Computed values

Calculations on Cu3Sc2Mg2 (space group R-3m, #166) with PBEsol yield a lowest optical phonon at the zone centre (negative if imaginary) of 88.15 cm⁻¹, a resistivity from phonons at 300 K (in the basal plane) of 34.70 μΩ cm, a resistivity from phonons at 300 K (along c) of 22.96 μΩ cm, an electron-phonon coupling constant λ of 0.334 and an electrons' mean free path at 300 K of 5.686 nm.